Simulation summary

crystal	symmetry	method	remark	largest atomic moment [μB]	magnetisation [T]	size of the spin polarisation at Fermi level [%]	lead of parallel spins over the best other order [meV per magnetic atom]
tetragonal Sr3CoNbN4	#111	r²SCAN	the magnetic order is undecided	1.71	0.14	66	0.0